RbAlSbH in P3m1 was studied in GGA-PBEsol, where its volume equals 26.1 Å³/atom.